Simulation summary

| Compound | Space group | System | Functional | Result |
|---|---|---|---|---|
| Mg2CdZnTe4 | P3m1, no. 156 | - | PET-OMat-S (machine-learned potential) | volume 34 Å³ per atom |
| Cu2ZrP2 | P-3m1, no. 164 | [0001] axis strained uniaxially by +3% | r2SCAN | mean transverse strain -0.712 % |